compound & symmetry & system & functional & remark & result \\
\hline
Ti$_{2}$SnS$_{4}$Te$_{2}$ & Cm & - & DFT-LDA & doubtful: it includes the strain energy of another functional's geometry & E$_{form}$ -0.9 eV atom⁻¹ \\
Cu$_{3}$TeO$_{3}$F$_{3}$ & R3 & - & r2SCAN meta-GGA & - & E$_{form}$ -1.2 eV atom⁻¹ \\
La2Ni4ZnGa3 & P-4m2 & +2.4% uniaxial strain along [110] & DFT-LDA & - & electronic DOS in a window of about ±0.2 eV centered on the Fermi energy 0.771 states/eV per atom \\
Sr6N2BiP & Fm-3m & - & r2SCAN meta-GGA & - & electron effective mass 0.26 m₀ \\
LiH$_{3}$N$_{3}$C$_{3}$O$_{3}$Cl & R3m & - & MACE-MPA-0 (machine-learned potential) & - & E$_{form}$ -1.0 eV atom⁻¹ \\
Cu$_{3}$Si$_{2}$GeP$_{6}$ & C2 & - & SevenNet-l3i5 (machine-learned potential) & - & bulk modulus B$_{0}$ 89 GPa \\
TiZrVS$_{6}$ & P3m1 & in the HfZrVS$_{6}$ lattice & rev-vdW-DF2 & - & largest atomic spin magnetic moment 1.137 μ_B \\
Ag2CuIn & P3m1 & - & SCAN & - & average band velocity magnitude at E$_{F}$ 11.19 10⁵ m/s \\
La$_{2}$CoAg & P2/m & - & PET-OMat-S (machine-learned potential) & - & lowest zone-center optical phonon frequency (negative if imaginary) 42.30 cm⁻¹ \\
BaAgAlF$_{6}$ & P312 & - & HSE06 hybrid DFT & - & theoretical band gap 5.1 eV \\
ordered Sn$_{0.125}$Si$_{0.875}$ & P$\bar{4}$m2 & in the GeSi$_{7}$ lattice & r2SCAN meta-GGA & - & single-crystal elastic constant C33 173.3 GPa; single-crystal elastic constant C44 73.93 GPa; ν (Hill average) 0.269; longitudinal wave speed c$_{L}$ in a polycrystal 7.799 km s⁻¹; transverse elastic wave velocity in the polycrystal 4.383 km s⁻¹; elastic Debye temperature θ$_{D}$ 531.4 K \\
PdLi$_{4}$ & Immm & - & AM05 & doubtful: it includes the strain energy of another functional's geometry & E$_{form}$ -0.2 eV atom⁻¹ \\